Compound	Space group	Case	Functional	Remark	Bulk modulus [GPa]	lab value
orthorhombic Ba4CoCuSi6	No. 42	-	SevenNet-0 (machine-learned potential)	-	54	-
Nb3Co2Cu	P4/mmm	-	DFT-PBEsol	-	205	-
GdCuAl4Ge2	R-3m	-	SevenNet-l3i5 (machine-learned potential)	-	84	-
cubic BaO3Ti	-	-	PET-MAD-S 1.6 (machine-learned potential)	-	169	bulk modulus = 200 GPa (cubic perovskite)
tetragonal AlNaSe2	No. 122	-	MACE-MPA-0 (machine-learned potential)	-	31	-
rhombohedral BaCa2CdMgZn2	No. 160	-	DFT-PBEsol	-	25	-
tetragonal GeLi2RaSe4	No. 121	-	DFT-PBEsol	-	36	-
NaHgPbSb	F-43m	-	DFT-PBEsol	-	38	-
orthorhombic CoTa6W5	No. 71	-	DFT-PBEsol	-	258	-
triclinic F5N2P	No. 1	-	PET-MAD-S 1.6+D3(BJ) (machine-learned potential)	-	8	-
tetragonal Ca2Ga3Hg4Mg	No. 115	-	DFT-PBEsol	-	56	-
rutile GeO2	No. 136	-	rigid-ion Morse (force field)	-	282	bulk modulus = 258 GPa (rutile, K' assumed 7)
delafossite AgAlO2	No. 166	-	DFT-PBEsol	-	171	-
Rh4Ir	R-3m	-	PET-OMat-S (machine-learned potential)	-	262	-
triclinic Mo2RuTe4	No. 2	-	PET-OMat-S (machine-learned potential)	-	40	-
SrMg2La	Fm-3m	-	DFT-r2SCAN	-	27	-
orthorhombic Fe5MnPt6	No. 65	on the lattice of MnFe5Ni6	DFT-r2SCAN	doubtful	517	-
hexagonal Pd5Pt	No. 189	-	MACE-MPA-0 (machine-learned potential)	-	158	-
tetragonal AlCuRu2	No. 123	-	DFT (LDA)	-	251	-
rhombohedral Al4Co2IrNi	No. 166	-	MACE-MPA-0 (machine-learned potential)	-	194	-
MgCd3Se2Te2	Cmm2	-	PET-MAD-S 1.6 (machine-learned potential)	-	42	-
cubic CrIrMn2	No. 225	-	PET-OMat-S (machine-learned potential)	doubtful: the cell is unstable against strain in DFT	188	-
TiNb4	I4/m	-	DFT-PBEsol	-	165	-
cubic BiIrTi6	No. 200	-	HISS	-	161	-
monoclinic Fe8Mn4NiPt	No. 5	-	MACE-MPA-0 (machine-learned potential)	-	118	-
tetragonal Ag2Cu2S4Ti	No. 121	-	PET-OMat-S (machine-learned potential)	-	59	-
hexagonal Ge3Pd2	No. 194	-	DFT-r2SCAN	-	117	-
orthorhombic AlPt5	No. 65	-	EAM (force field)	-	256	-
tetragonal Bi2OYb4	No. 139	-	vdW-DF2	-	46	-
zinc-blende CdSe	No. 216	-	DFT (LDA)	-	58	CdSe (P63mc): bulk modulus = 54 GPa (polycrystal, 298 K)
tetragonal ordered Mg0.5Zn0.5Se	No. 123	-	DFT-PBEsol	-	73	-
tetragonal KLaTe4	No. 125	-	PET-OMat-S (machine-learned potential)	-	23	-